Computed values

Formula & Space group & Theory & Remark & Mixing enthalpy with respect to R$\bar{3}$m KHCl$_2$ and R$\bar{3}$m NaHCl$_2$ [meV atom⁻¹] \\
\hline
NaK$_2$H$_3$Cl$_6$ & C2/m & rSCAN & doubtful: it includes the strain energy of another functional's geometry & 3.517 \\